Calculated properties

* NiIr2Zn (C2/m): DFT-r2SCAN magnon stiffness constant D 823 meV Å², exchange stiffness constant 7.9 pJ/m